compound & method & remark & result \\
\hline
an adatom of F on free-standing monolayer SnO & HSE06 & such sites, shapes and spins missed their lab check & height of the F atom above the outermost atomic plane (q = 0) 1.11 angstrom; Bader charge on F (q = 0) -0.80 e; N_↑ − N_↓ (q = -1) 0.0 μB; F–Sn bond length to the nearest neighbor (q = -1) 2.06 angstrom; height of the F atom above the outermost atomic plane (q = -1) 1.12 angstrom; Bader charge on F (q = -1) -0.83 e \\
1T-PtS$_{2}$ (monolayer, free-standing), defect: F adatom & HSE06 & such sites, shapes and spins missed their lab check & height of the F atom above the outermost atomic plane (q = 0) 1.44 angstrom; Bader charge on F (q = 0) -0.66 e; N_↑ − N_↓ (q = -1) 0.0 μB; F–S bond length to the nearest neighbor (q = -1) 1.82 angstrom; height of the F atom above the outermost atomic plane (q = -1) 1.35 angstrom; Bader charge on F (q = -1) -0.65 e \\
an adatom of F on free-standing monolayer 1T-SnSe2 & HSE06 & the same atoms are lower as another defect; such sites, shapes and spins missed their lab check & height of the F atom above the outermost atomic plane (q = +1) 2.16 angstrom; Bader charge on F (q = +1) -0.74 e; N_↑ − N_↓ (q = 0) 1 μB; F–Sn bond length to the nearest neighbor (q = 0) 2.01 angstrom; height of the F atom above the outermost atomic plane (q = 0) 0.15 angstrom; Bader charge on F (q = 0) -0.75 e \\